DFT results

Ca on Ga's site next to Hf on Ga's site in beta-Ga2O3 [C2/m] (charge 0, on the Ga site with 6 O at 1.94 to 2.07 Å, atom: Ca with 6 O at 2.16 to 2.35 Å, part of the defect) was studied in r²SCAN ΔSCF (remark: such values missed their lab check, which had only other elements), where its Ca 2p XPS chemical shift vs. Ca on the Ga site (q = -1) equals 0.49 eV, its Ca 2p BE shift due to initial-state effects, relative to the Ca-on-Ga defect at q = -1 equals 0.51 eV and its final-state screening term in ΔEB(Ca 2p) relative to Ca_Ga(q = -1) equals -0.02 eV.

Ca on Al's site next to Si on Al's site in alpha-Al2O3 [R-3c] (charge -2, atom: Ca with 6 O at 2.06 to 2.34 Å, part of the defect) was studied in HSE06 ΔSCF on r²SCAN geometries (remark: such values missed their lab check, which had only other elements), where its Ca 2p XPS chemical shift vs. Ca on the Al site (q = -1) equals -0.10 eV.